Simulation summary

formula; space group; system; lab value; functional; result
BiScSe2Te; R3m; sheet, 1 layer; -; MACE-MPA-0+D3(BJ) (machine-learned potential); formation energy from the elements -0.81 eV per atom
m-hafnium oxide; -; -; band gap 5.7 eV (monoclinic); HSE03; calculated VBM–CBM gap 5.29 eV